First-principles data

Calculations on MgAgAs-type TiPtGe with SOGGA11 (remark: without LO-TO splitting) yield an ω_max(Γ) of 248 cm^-1.
Calculations on Ag3Mg2BiO6 (space group C2/m) with MACE-MPA-0 (machine-learned potential) (remark: without LO-TO splitting) yield an ω_max(Γ) of 559 cm^-1.
With LDA, we obtain for Ba2PCl (space group R-3m) (remark: without LO-TO splitting) an ω_max(Γ) of 225 cm^-1.
With LDA, we obtain for CaAs2O6 (space group C2/m) (remark: without LO-TO splitting) an ω_max(Γ) of 938 cm^-1.